Calculated properties

Crystal, Space group, Case, measured, Theory, Remark, Result
BFe, "P6̄m2, no. 187", +1.5% (112̄0) biaxial strain, -, HSE, -, electronic DOS in a window of about ±0.2 eV centered on the Fermi energy 0.275 states/eV per atom; ⟨vF⟩ 5.642 10⁵ m/s; strain-induced change in total energy 7.596 meV atom⁻¹; mean biaxial stress (tension positive) 10.21 GPa
Rh3Sn, I4/mmm, -, -, rMS-RPBEl, -, electronic DOS in a window of about ±0.2 eV centered on the Fermi energy 1.246 states/eV per atom; ⟨vF⟩ 2.161 10⁵ m/s
Hf3Rh, Fm-3m, on the lattice of Nb3Rh, -, r²SCAN, -, electronic DOS in a window of about ±0.2 eV centered on the Fermi energy 1.026 states/eV per atom; ⟨vF⟩ 4.488 10⁵ m/s; directionally averaged bare plasma frequency 6.332 eV; ⟨ρλ⟩ (orientational average) 6.531 10⁻¹⁶ Ω m²
C₅Mo₂Si₃, "R3m, no. 160", -, -, HISS, -, electronic DOS in a window of about ±0.2 eV centered on the Fermi energy 0.278 states/eV per atom
BaCaPdSr₂, "P4/mmm, no. 123", -, -, MS-PBEl, -, electronic DOS in a window of about ±0.2 eV centered on the Fermi energy 0.840 states/eV per atom
Al₃CuNiRh, "Amm2, no. 38", -, -, GGA-PBEsol, -, electronic DOS in a window of about ±0.2 eV centered on the Fermi energy 0.362 states/eV per atom; G_VRH 57.30 GPa; isotropic Young's modulus in the Voigt–Reuss–Hill (VRH) scheme 152.6 GPa; directionally averaged bare plasma frequency 5.604 eV; ⟨ρλ⟩ (orientational average) 10.93 10⁻¹⁶ Ω m²; Poisson's ratio (Voigt–Reuss–Hill average) 0.332
MoN₄Ti₂V, "P6̄m2, no. 187", -, -, HSE, -, electronic DOS in a window of about ±0.2 eV centered on the Fermi energy 0.388 states/eV per atom
In3AlN3P, P3m1, -, -, r²SCAN, -, electronic DOS in a window of about ±0.2 eV centered on the Fermi energy 0.086 states/eV per atom
Cl₂F₂Nb, "P2/c, no. 13", under 4.5 GPa, -, PBEsol+SOC, -, electronic DOS in a window of about ±0.2 eV centered on the Fermi energy 0.964 states/eV per atom
Ag₂KSbSe₄, "I4̄2m, no. 121", -1% (100) biaxial strain, -, GGA-PBEsol, -, electronic DOS in a window of about ±0.2 eV centered on the Fermi energy 0.032 states/eV per atom; strain-induced change in total energy 0.349 meV atom⁻¹; mean biaxial stress (tension positive) -0.186 GPa
Mo₃Ru, "P2/m, no. 10", fixed Mo₃Ag cell, -, MGGAC, -, electronic DOS in a window of about ±0.2 eV centered on the Fermi energy 1.086 states/eV per atom; ⟨vF⟩ 4.040 10⁵ m/s
ordered PbHgS₁.₅Se₀.₅, "R3̄m, no. 166", -, -, mBEEF, -, electronic DOS in a window of about ±0.2 eV centered on the Fermi energy 0.061 states/eV per atom
Fe2P-type Pd₂Si, -, -, -, r²SCAN, -, electronic DOS in a window of about ±0.2 eV centered on the Fermi energy 0.192 states/eV per atom
Mg₄NiRh, "Cmmm, no. 65", -2% (010) biaxial strain, -, HISS, -, electronic DOS in a window of about ±0.2 eV centered on the Fermi energy 0.225 states/eV per atom; strain-induced change in total energy 5.541 meV atom⁻¹; mean biaxial stress (tension positive) -2.858 GPa
NbPt2Al, P4/mmm, -, -, HSE, -, electronic DOS in a window of about ±0.2 eV centered on the Fermi energy 0.491 states/eV per atom; ⟨vF⟩ 5.122 10⁵ m/s; G_VRH 89.11 GPa; isotropic Young's modulus in the Voigt–Reuss–Hill (VRH) scheme 236.9 GPa; c11 333.8 GPa; c12 152.6 GPa
delafossite CoO₂Pd, -, -0.8% (101̄0) biaxial strain, -, DFT-LDA, -, electronic DOS in a window of about ±0.2 eV centered on the Fermi energy 0.181 states/eV per atom; ⟨vF⟩ 4.795 10⁵ m/s
RuIr5, Cmmm, -, -, MS1, -, electronic DOS in a window of about ±0.2 eV centered on the Fermi energy 0.831 states/eV per atom
InPdTi, "Cmcm, no. 63", fixed HfPdIn cell, -, GGA-PBEsol, -, electronic DOS in a window of about ±0.2 eV centered on the Fermi energy 0.919 states/eV per atom; spin polarization ratio near the Fermi energy -2.41 %; highest spin magnetic moment among all atomic sites 0.124 Bohr magnetons; directionally averaged bare plasma frequency 3.053 eV; ⟨ρλ⟩ (orientational average) 15.38 10⁻¹⁶ Ω m²
W6IrAl, Pm-3, -, -, GGA-PBEsol, -, electronic DOS in a window of about ±0.2 eV centered on the Fermi energy 0.847 states/eV per atom; G_VRH 135.9 GPa; isotropic Young's modulus in the Voigt–Reuss–Hill (VRH) scheme 354.7 GPa; c11 599.1 GPa; c12 154.9 GPa; c44 96.74 GPa
ordered AlP₀.₅As₀.₅, "R3̄m, no. 166", "+2.4% biaxial strain in (0001), no Poisson relaxation", -, r²SCAN, -, electronic DOS in a window of about ±0.2 eV centered on the Fermi energy 0.316 states/eV per atom; strain-induced change in total energy 13.78 meV atom⁻¹; mean biaxial stress (tension positive) 5.051 GPa
ordered Hf₀.₅Ti₀.₅Te₂, "P2/m, no. 10", under 1.5 GPa, -, DFT-LDA, -, electronic DOS in a window of about ±0.2 eV centered on the Fermi energy 0.390 states/eV per atom
Ti3AgN, P63/mmc, -, -, AM05, -, electronic DOS in a window of about ±0.2 eV centered on the Fermi energy 0.870 states/eV per atom
C₂MoZr, "R3m, no. 160", -, -, rev-vdW-DF2, -, electronic DOS in a window of about ±0.2 eV centered on the Fermi energy 0.703 states/eV per atom
In3SbSe2, I4/mmm, -, -, r²SCAN, -, electronic DOS in a window of about ±0.2 eV centered on the Fermi energy 0.298 states/eV per atom; G_VRH 25.13 GPa; isotropic Young's modulus in the Voigt–Reuss–Hill (VRH) scheme 65.52 GPa; c11 84.92 GPa; c12 46.23 GPa; c13 28.53 GPa
BaMg₄Pb₂Si, "P4/mmm, no. 123", -, -, HSE12, -, electronic DOS in a window of about ±0.2 eV centered on the Fermi energy 0.159 states/eV per atom
ordered Hf₀.₅Ti₀.₅NiGe₂, "P4mm, no. 99", under 10 GPa, -, r2SCAN-L, -, electronic DOS in a window of about ±0.2 eV centered on the Fermi energy 0.655 states/eV per atom
GaGeMn, "P4/nmm, no. 129", "under uniaxial strain of -2.4% in the [100] direction, other dimensions fixed", "unstrained GaGeMn (Cu2Sb type, P4/nmm): ordered moment = 1.66 μB (for Mn, M(I) site)", BEEF-vdW, -, electronic DOS in a window of about ±0.2 eV centered on the Fermi energy 0.512 states/eV per atom; spin polarization ratio near the Fermi energy 13.17 %; highest spin magnetic moment among all atomic sites 2.236 Bohr magnetons
ω-Zr, "P6/mmm, no. 191", -, -, DFT-LDA, -, electronic DOS in a window of about ±0.2 eV centered on the Fermi energy 1.015 states/eV per atom; ⟨vF⟩ 3.391 10⁵ m/s
Hf₂NZr, "Cmmm, no. 65", uniaxial [010] strain of +2.4%, -, WC, -, electronic DOS in a window of about ±0.2 eV centered on the Fermi energy 0.480 states/eV per atom; ⟨vF⟩ 3.684 10⁵ m/s
Ni₃Rh₂, "Immm, no. 71", -1.5% (100) biaxial strain, -, r²SCAN, -, electronic DOS in a window of about ±0.2 eV centered on the Fermi energy 0.978 states/eV per atom; spin polarization ratio near the Fermi energy -62.90 %; highest spin magnetic moment among all atomic sites 0.952 Bohr magnetons; strain-induced change in total energy 7.612 meV atom⁻¹
CaScSe₂, "R3̄m, no. 166", -, -, GGA-PBEsol, -, electronic DOS in a window of about ±0.2 eV centered on the Fermi energy 0.459 states/eV per atom; ⟨vF⟩ 4.888 10⁵ m/s; G_VRH 44.60 GPa; isotropic Young's modulus in the Voigt–Reuss–Hill (VRH) scheme 110.2 GPa; c11 125.1 GPa; c12 33.73 GPa
MoPdZn2, P4/mmm, on the lattice of NbPdZn2, -, GGA-PBEsol, doubtful: it relaxed to a cell whose proportions differ from the given one's by over 8%, electronic DOS in a window of about ±0.2 eV centered on the Fermi energy 0.530 states/eV per atom; ⟨vF⟩ 4.998 10⁵ m/s; directionally averaged bare plasma frequency 5.610 eV; ab-plane unscreened plasma frequency 5.900 eV; Drude plasma frequency for light polarized along c 4.979 eV; ⟨ρλ⟩ (orientational average) 9.216 10⁻¹⁶ Ω m²